Within rev-vdW-DF2, the band of the Si-O stretch of OH bonded to Si (the lower in wavenumber of 2 such; one mode per cell) at the reacting site after the step O-SiH2I* + H2O → O-SiH2(OH)* + HI (earlier: SiH2I2 binds at O-H and loses I as HI) on α-cristobalite SiO2(101) surface with 4.9 single silanol groups per nm² (in-plane cell area of 1.6 nm²) (remark: such values missed their lab check in r2SCAN+rVV10; the product may have lower forms) is found to have a harmonic vibrational frequency of 835 cm-1.
The band of the symmetric stretch of H bonded to two Si (one mode per cell) at the reacting site after the step Si2H5* → SiH* + SiH4(g) (at two bonded surface atoms (Si-Si2H5 and Si-H)) on otherwise H-passivated (110) surface of Si (in-plane cell area of 1.3 nm²) was studied in r2SCAN+rVV10 (remark: the product may have lower forms), where its harmonic vibrational frequency equals 926 cm-1 and its harmonic vibrational frequency upon H-to-D isotopic substitution equals 657 cm-1.
P on Si's site next to P on Si's site in beta-Si3N4 (P63/m) (charge -2, C1 symmetry, local vibrational mode: the highest of 4 found about its light atoms, mainly a stretch of N-P) was studied in r2SCAN (remark: further local modes may be missing), where its harmonic frequency equals 1295 cm-1 and its harmonic frequency ω with nitrogen-15 substituted for one nitrogen-14 atom at a distance of 1.53 Å from the defect's phosphorus equals 1262 cm-1.
Within rev-vdW-DF2, the band of the rock of CH3 bonded to Si (the higher in wavenumber of 2 such; 3 modes per cell) at the reacting site after the step O-H* + SiMe2(NMe2)2 → O-SiMe2(NMe2)* + HNMe2 on hydroxylated monoclinic HfO2(-111), with 2.3 terminal OH and 2.3 bridging OH per nm² (1.3 nm² cell) (remark: such values missed their lab check in r2SCAN+rVV10; the product may have lower forms) is found to have a mean harmonic wavenumber weighted by IR intensity of 798 cm-1.
Interstitial H next to interstitial N in 4H-SiC (P63mc) (4H polytype, charge +1, Cs symmetry, local vibrational mode: the highest of 5, mainly a stretch of C-H) was studied in PBEsol at r2SCAN's lattice, where its harmonic frequency equals 2836 cm-1.
An O–Si defect pair (O_i–Si_Zr) in monoclinic zirconia (No. 14) (charge 0, at a 3-fold site of O, C1 symmetry, local vibrational mode: the 2nd highest of 2, mainly a stretch of O-Si) was studied in r2SCAN (remark: its lab check passed, but had no case like this; the structure may be metastable in r2SCAN), where its harmonic frequency equals 907 cm-1, its harmonic vibrational frequency with ¹⁸O substituted for ¹⁶O at the defect O atom equals 904 cm-1, its harmonic vibrational frequency with silicon-30 substituted for the defect's silicon-28 atom equals 902 cm-1 and its harmonic LVM frequency with one ¹⁶O located 1.66 Å from the defect Si replaced by ¹⁸O equals 870 cm-1.
gaseous Zr(NH2)⁻ (triplet, anion of: amidozirconium) was studied in ωB97X-D3(BJ), where its harmonic wavenumber of normal mode 1 of 6 in order of increasing frequency equals 227 cm-1, its harmonic wavenumber of normal mode 2 of 6 in order of increasing frequency equals 410 cm-1, its harmonic wavenumber of normal mode 3 of 6 in order of increasing frequency equals 527 cm-1, its harmonic wavenumber of normal mode 4 of 6 in order of increasing frequency equals 1539 cm-1, its harmonic wavenumber of normal mode 5 of 6 in order of increasing frequency equals 3485 cm-1 and its harmonic wavenumber of normal mode 6 of 6 in order of increasing frequency equals 3571 cm-1.
Within r2SCAN, an interstitial N atom in InGaZnO4 (IGZO) (No. 10) (Ga and Zn ordered in rows, charge 0, C1 but nearly Cs symmetry, local vibrational mode: the 2nd highest of 2, an asymmetric Ga-N-In stretch) (remark: its lab check passed, but had no case like this) is found to have a harmonic frequency of 746 cm-1 and a harmonic vibrational frequency with the defect's ¹⁴N replaced by ¹⁵N of 725 cm-1.
Within RPBE at r2SCAN's lattice, a vacancy–B defect pair (V_Ga–B_Ga) in cubic gallium arsenide (charge -3, Cs symmetry, local vibrational mode: the 2nd highest of 3) is found to have a harmonic wavenumber for a supercell of 64 lattice sites with single-k-point sampling of 492 cm-1.
A H–Mn defect pair (H_i–Mn_Ga) in wurtzite gallium nitride (No. 186) (charge +1, Cs symmetry, local vibrational mode: the 2nd highest of 4, a bend or wag of H across its bond to N) was studied in r2SCAN (remark: may lie within the host's longitudinal optical band), where its harmonic frequency equals 769 cm-1 and its harmonic frequency ω with nitrogen-15 substituted for one nitrogen-14 atom at a distance of 1.02 Å from the defect's hydrogen equals 764 cm-1.
Within r2SCAN+rVV10, the band of the symmetric C-H stretch of CH3 bonded to Si (3 modes per cell) at the reacting site after the step SiMe3(NMe2) → SiMe3* + NMe2* on pristine (0001) facet of alpha-Al2O3 (in-plane cell area of 1.4 nm²) (remark: such values missed their lab check in r2SCAN+rVV10; the product may have lower forms) is found to have a mean harmonic wavenumber weighted by IR intensity of 3007 cm-1, a band position with Morse anharmonic correction of 2881 cm-1 and a harmonic vibrational frequency upon H-to-D isotopic substitution of 2162 cm-1.
Within RPBE at r2SCAN's lattice, a H–B defect pair (H_i–B_Be) in α-beryllium oxide (charge -2, C1 symmetry, local vibrational mode: the 3rd highest of 3, a bend or wag of H across its bond to B) is found to have a harmonic frequency of 1122 cm-1.
A Si–P defect pair (Si_In–P_In) in cubic indium phosphide (No. 216) (charge +1, Cs symmetry, local vibrational mode: the 6th highest of 10 found about its light atoms, in a phonon gap) was studied in r2SCAN (remark: its lab check passed, but had no case like this; the defect has a further local mode, which wasn't calculated; further local modes may be missing), where its harmonic frequency equals 225 cm-1 and its harmonic vibrational frequency with silicon-30 substituted for the defect's silicon-28 atom equals 224 cm-1.
Within r2SCAN+rVV10, the band of the bend of GeH bonded to three Ge (18 modes per cell) on Ge(111), with one H on each top Ge atom (1.2 nm² cell) is found to have a mean harmonic wavenumber weighted by IR intensity of 567 cm-1 and a harmonic vibrational frequency upon H-to-D isotopic substitution of 405 cm-1.
gaseous CF2Cl (name: chlorodifluoromethyl radical) was studied in ωB97X-D3(BJ), where its harmonic wavenumber of normal mode 1 of 6 in order of increasing frequency equals 370 cm-1, its harmonic wavenumber of normal mode 2 of 6 in order of increasing frequency equals 431 cm-1, its harmonic wavenumber of normal mode 3 of 6 in order of increasing frequency equals 599 cm-1, its harmonic wavenumber of normal mode 4 of 6 in order of increasing frequency equals 778 cm-1, its harmonic wavenumber of normal mode 5 of 6 in order of increasing frequency equals 1188 cm-1 and its harmonic wavenumber of normal mode 6 of 6 in order of increasing frequency equals 1247 cm-1.
Within PBEsol at r2SCAN's lattice, N on O's site next to interstitial H in wurtzite ZnO (P63mc) (charge 0, Cs symmetry, local vibrational mode: the highest of 3, mainly a stretch of N-H) is found to have a harmonic frequency of 3149 cm-1.
Within ωB97X-D3(BJ), gaseous TiHCl (name: chlorohydridotitanium) is found to have a harmonic wavenumber of normal mode 1 of 3 in order of increasing frequency of 291 cm-1, a harmonic wavenumber of normal mode 2 of 3 in order of increasing frequency of 423 cm-1 and a harmonic wavenumber of normal mode 3 of 3 in order of increasing frequency of 1619 cm-1.
A H–H defect pair (H_i–H_i) in monoclinic gallium oxide (charge 0, Cs symmetry, local vibrational mode: the 3rd highest of 4, mainly a rattling of the whole H2 molecule) was studied in RPBE at r2SCAN's lattice (remark: the structure may be metastable in r2SCAN), where its harmonic frequency equals 982 cm-1.
Within ωB97X-D3(BJ), gaseous Sb4⁺ (doublet, cation of: tetraantimony) is found to have a harmonic wavenumber of normal mode 1 of 6 in order of increasing frequency of 111 cm-1, a harmonic wavenumber of normal mode 2 of 6 in order of increasing frequency of 132 cm-1, a harmonic wavenumber of normal mode 3 of 6 in order of increasing frequency of 151 cm-1, a harmonic wavenumber of normal mode 4 of 6 in order of increasing frequency of 221 cm-1, a harmonic wavenumber of normal mode 5 of 6 in order of increasing frequency of 221 cm-1 and a harmonic wavenumber of normal mode 6 of 6 in order of increasing frequency of 278 cm-1.
gaseous CoF2⁺ (quintet, cation of: cobalt difluoride) was studied in ωB97X-D3(BJ), where its harmonic wavenumber of normal mode 1 of 4 in order of increasing frequency equals 64 cm-1, its harmonic wavenumber of normal mode 2 of 4 in order of increasing frequency equals 66 cm-1, its harmonic wavenumber of normal mode 3 of 4 in order of increasing frequency equals 739 cm-1 and its harmonic wavenumber of normal mode 4 of 4 in order of increasing frequency equals 913 cm-1.
Si replacing Y in C-type yttrium oxide (charge +1, C2 symmetry, local vibrational mode: the highest of 4) was studied in PBEsol at r2SCAN's lattice (remark: its lab check passed, but had no case like this), where its harmonic frequency equals 754 cm-1.